Simulation summary

F-43m ZnSe(110) on P-4m2 InGaP2(112) [zincblende (110)], fit 2 by r2SCAN+rVV10 => reversible work per unit area to separate the interface into two free surfaces 1.44 J/m^2, minimum atom–atom separation across the interface 2.32 Å, interfacial dipole 0.04 eV
film of PtGe2(010) on As2SO6(001) by r2SCAN+rVV10 with HSE06 band edges (remark: this method failed a lab check: a barrier's change between two metals on one substrate) => Φ_Bn 2.20 eV, Φ_Bp 3.52 eV